Calculations on the surface reaction SiN(CH₃)₂(ads) + H(ads) → HN(CH₃)₂(ads) + Si(ads) on Si-terminated IrSi(011) (lattice parameters b < a < c) with r²SCAN+rVV10//rev-vdW-DF2 (remark: not checked against measurements) yield a surface reaction energy ΔE, each adsorbate in its own cell of -0.10 eV.
Calculations on splitting of Ir(CH₂CCH₂)(CO)₃* into co-products Ir(CO)₃* and CH₂CCH₂* on the (211) face of iridium with optB88-vdW//rev-vdW-DF2 (remark: this method puts whole depositions too far uphill) yield a surface reaction energy ΔE, each adsorbate in its own cell of -1.14 eV.
Calculations on the reaction Hf(OiPr)4 → Hf(OiPr)3* + OiPr* (Hf(OiPr)4 = tetraisopropoxohafnium) on clean W(110) (1.48 nm² supercell) with r²SCAN+rVV10 (remark: not checked against measurements) yield a reaction energy from the separated reactants to the adsorbed products, with the surface annealed of -3.89 eV.
With r²SCAN+rVV10//rev-vdW-DF2, we obtain for the reaction CH2C(O)CHC(C)O* → CH2C(CH)O* + CCO* on Ru(0001) (remark: not checked against measurements) a surface reaction energy ΔE, each adsorbate in its own cell of 0.21 eV.
Calculations on the reaction [C4H8O]* + Ru(dmbd)(CO)3 → [C4H8O]Ru(dmbd)(CO)2* + CO (Ru(dmbd)(CO)3 = tricarbonyl(2,3-dimethylbutadiene)ruthenium) at a full inhibitor layer of butanal (bound by butanal → C4H8O*; 0.9 per nm²) on amorphous Si3N4 with 4.3 NH2 and 4.3 NH per nm² (1.16 nm² cell) with rev-vdW-DF2//r²SCAN+rVV10 (remark: not checked against measurements; a spectator ligand has slipped on or left its metal; its edge-sharing tetrahedra may be unusually reactive; one patch of a glass that a learned potential made; the slab has a lower form) yield a reaction energy to the adsorbed products, relative to the separated reactants of 1.83 eV and an E(separated products) − E(separated reactants) of 2.02 eV.
With RPBE//rev-vdW-DF2, we obtain for the reaction Ti(N(CH3)2)2Cl2* → Ti(N(CH3)2)Cl2* + N(CH3)2* on Si-terminated C54-TiSi2(111) precovered with 17.6 Si per nm² (surface cell area 1.36 nm²) (remark: this method puts whole depositions too far uphill; the surface itself rearranges; the layer rearranges into a lower form than its reference; the layer has a lower arrangement that the search missed; the search may have missed a lower arrangement of the layer) a surface reaction energy ΔE, each adsorbate in its own cell of -0.82 eV.
Calculations on the reaction [C5H6N]* + Ru(tmm)(CO)3 → [C5H6N]Ru(tmm)(CO)2* + CO (Ru(tmm)(CO)3 = tricarbonyl(trimethylenemethane)ruthenium) at a full inhibitor layer of pyridine (bound by pyridine + H* → C5H6N*; 1.4 per nm²) on amorphous TiO2 with 4.1 OH per nm² (1.46 nm² cell) with rev-vdW-DF2//r²SCAN+rVV10 (remark: not checked against measurements; a product has no bond to the surface, and might desorb; one patch of a glass that a learned potential made; other bonds change too; the reference layer relaxed to a lower form) yield a reaction energy to the adsorbed products, relative to the separated reactants of 1.18 eV and an E(separated products) − E(separated reactants) of 1.36 eV.
Calculations on the elementary step SiHF* + * → SiF* + H* on tetragonal WSi₂(112) with Si termination with RPBE//rev-vdW-DF2 (remark: not checked against measurements; the surface itself rearranges) yield a surface reaction energy ΔE, each adsorbate in its own cell of -0.16 eV.